formula  system  theory  remark  defect segregation energy with respect to bulk CoSi2 (negative = bound) [eV]
diffusion of the Si vacancy along the coincidence interface of Si-terminated CoSi2(111) with Ru(0001)  matched at 7:13 surface cells, rotated by 5.2°, Ru strained by 2% and 2%  PBEsol  the same calculation in r2SCAN missed its lab check; an idealized interface  -0.48
diffusion of the Si vacancy along the Σ9 (221)[1-10] symmetric tilt grain boundary in fluorite CoSi2  -  RPBE  not checked against measurements  -1.23
diffusion of the interstitial C along the coincidence interface of Si-terminated CoSi2(111) with β-Si3N4(0001)  4:1 surface unit cells, twist angle 0°, in-plane strain in Si3N4 of -1.2% and -1.2%  RPBE  the same calculation in r2SCAN missed its lab check; an idealized interface; the defect's lowest form includes an antisite, and might come apart; some host atoms leave their sites in the lowest form; depends on the coverage, as the cell is narrow  -0.92